Calculated properties

cubic cadmium monosulfide (F4̄3m), iridium-for-cadmium substitution | r2SCAN with HSE06 band edges (remark: spin-orbit coupling matters here, and is left out; less sure for a partly filled d or f shell) | transition level ε(2+/+) measured from the VBM: 0.62 eV | transition level ε(2+/+) measured down from the CBM: 1.49 eV | transition level ε(+/0) measured from the VBM: 1.12 eV | transition level ε(+/0) measured down from the CBM: 0.99 eV
OH on β-Si₃N₄(0001) (6.0 Cl/nm², 6.0 NH/nm²), molecular adsorption, coverage 0.67 nm⁻² | r2SCAN+rVV10 (remark: at best metastable, as a reacted form is lower in r2SCAN+rVV10) | surface deformation energy: 0.12 eV | molecular deformation energy on adsorption: 0.01 eV | interaction energy between the deformed adsorbate and the deformed surface: -0.51 eV | nonlocal dispersion component of E_ads: -0.12 eV | adsorption ΔZPE: 0.08 eV | maximum adsorbate vibrational wavenumber (harmonic approximation): 3737 cm-1